alpha-cristobalite silica [P43212], at 10 GPa
functional: DFT-PBEsol
mean electron effective mass: 0.46 m_e
expt.: SiO2 (amorphous): electron mass = 0.5 m_e (film, tunnelling effective mass, thermally grown thin oxide, Fowler-Nordheim tunnelling)